Q: What does r2SCAN meta-GGA give for H_O in a-InGaO (In:Ga = 2:1) (q = -1, d(H–Ga) = 1.57 Å, d(H–In) = 2.03 Å, d_min(H···O) = 2.59 Å) (remark: a learned potential made the glass; this method's wavenumbers just missed their lab check)?
A: The highest harmonic wavenumber of H is 1944 1/cm and the QB(H) is -0.46 e.

Q: What does r2SCAN meta-GGA give for H_i defect in amorphous In-Ga oxide, cation ratio In:Ga = 1:2 (q = -1, d(H–Ga) = 1.78 Å, d(H–In) = 1.95 Å, d_min(H···O) = 2.36 Å) (remark: a learned potential made the glass; this method's wavenumbers just missed their lab check)?
A: The highest harmonic wavenumber of H is 1394 1/cm and the QB(H) is -0.49 e.